Simulation summary

When the reaction Al(N(CH3)2)2Cl* → Al(N(CH3)2)Cl* + N(CH3)2* on Al-terminated θ-CuAl2(001) is calculated with rev-vdW-DF2, the TS Al···N distance (bond cleavage) is 3.52 Å, the modulus of the imaginary harmonic frequency of the transition structure on a rigid slab is 35 cm^-1, the net adsorbate charge at the transition state from Bader analysis is -0.82 e and the ZPE difference between transition state and initial state is -0.07 eV. When ligand dissociation AlH(N(CH3)3)* → AlH* + N(CH3)3* on the Al/Co-terminated (110) facet of CoAl is calculated with rev-vdW-DF2 (remark: further bonds break past the saddle), the TS Al···N distance (bond cleavage) is 3.55 Å, the modulus of the imaginary harmonic frequency of the transition structure on a rigid slab is 51 cm^-1, the net adsorbate charge at the transition state from Bader analysis is 0.56 e and the ZPE difference between transition state and initial state is -0.12 eV.